the reaction Si3H8* → SiH3SiH2* + SiH3* on Ni/Si-terminated NiSi(111) precovered with 1.3 iPr-amd per nm², 1.54 nm² cell, iPr-amd: N,N'-diisopropylacetamidinate by harmonic transition-state theory on rev-vdW-DF2 (remark: this method missed its lab check on clean surfaces' barriers; an adsorbed state may be short-lived; only a state on top of the layer, and a chemisorbed one may have been missed; it may split as it lands; the layer rearranges into a higher form than its reference, and a lower one may exist) => log10 of the forward rate constant in s⁻¹ at 200 °C 6.5, log10 of the forward rate constant in s⁻¹ at 300 °C 7.2, log10 of the forward rate constant in s⁻¹ at 400 °C 7.8
elementary step CHCHCHC* → C2H2* + CHC* over Si/Ti-terminated C54-TiSi2(131) with lattice axes ordered a < b < c by harmonic transition-state theory on optB88-vdW//rev-vdW-DF2 (remark: the same calculation in rev-vdW-DF2 missed its lab check on barriers) => log10 of the forward rate constant in s⁻¹ at 200 °C -5.5, log10 of the forward rate constant in s⁻¹ at 300 °C -2.2, log10 of the forward rate constant in s⁻¹ at 400 °C 0.2, log10 of the reverse rate constant in s⁻¹ at 300 °C, per site at unit coverages 1.2